First-principles data

## In at the [1$\bar{1}$0] Σ11 (113) symmetric tilt grain boundary in bcc Mo, A = 0.99 nm² per solute
RPBE results
remark: the same calculation in r2SCAN missed its lab check
E$_{seg}$ at the most favorable segregation site, relative to a substitutional site in bulk Mo (negative if bound): -1.50 eV

## Mg at the coincidence boundary between Mo (110) and TiN (001), substituting on the most compressed Mo site, one solute atom per 0.84 nm², matched at 12:10 surface cells, rotated by 26.2°, TiN strained by -1.9% and -4.1%
r²SCAN results
remark: not checked against measurements; an idealized interface, with no sites tried inside the TiN
E$_{seg}$ relative to a substitutional site in bulk Mo (negative if bound): 0.25 eV

## In at the coincidence interface of Mo(110) with Ru(0001), substituting on the most compressed Mo site, one solute atom per 1.05 nm², matched at 15:16 surface cells, rotated by 24.7°, Ru strained by 3% and 0.9%
r²SCAN results
remark: not checked against measurements; an idealized interface, with no sites tried inside the Ru
E$_{seg}$ relative to a substitutional site in bulk Mo (negative if bound): -0.25 eV

## Ga segregant at the coincidence interface between Mo(110) and β-Si$_{3}$N$_{4}$(0001), Γ = 1/1.05 atoms/nm², 15:2 interface supercell, twisted by 19.5°, Si$_{3}$N$_{4}$ lattice strained 3.6% and 1.5%
PBEsol results
remark: not checked against measurements; an idealized interface, with no sites tried inside the Si3N4
E$_{seg}$ at the most favorable segregation site, relative to a substitutional site in bulk Mo (negative if bound): -0.55 eV

## P segregated to the coincidence interface between Mo(110) and N-terminated wurtzite AlN(000$\bar{1}$), Γ = 1/0.84 atoms/nm², 6:5 interface supercell, twisted by 19.5°, AlN lattice strained 1.4% and -0.6%
PBEsol results
remark: not checked against measurements; an idealized interface, with no sites tried inside the AlN
E$_{seg}$ at the most favorable segregation site, relative to a substitutional site in bulk Mo (negative if bound): -1.35 eV

## Ru at the coincidence interface of Mo(110) with Ti(0001), substituting on the most compressed Mo site, one solute atom per 1.05 nm², matched at 15:14 surface cells, rotated by 0.4°, Ti strained by 1.4% and -0.6%
r²SCAN results
remark: not checked against measurements; an idealized interface, with no sites tried inside the Ti; the partner has distorted; may depend strongly on the coverage
E$_{seg}$ relative to a substitutional site in bulk Mo (negative if bound): -0.15 eV

## Hf at the Mo/α-Al$_{2}$O$_{3}$ coincidence phase boundary, (110) plane of Mo against the Al-terminated (0001) plane of α-Al$_{2}$O$_{3}$, substituting on the most compressed Mo site, one solute atom per 0.77 nm², matched at 11:4 surface cells, rotated by 7.1°, Al$_{2}$O$_{3}$ strained by 2.4% and -3.9%
r²SCAN results
remark: not checked against measurements; an idealized interface, with no sites tried inside the Al2O3; the cell's two interfaces act on each other across the thin layer
E$_{seg}$ relative to a substitutional site in bulk Mo (negative if bound): -0.41 eV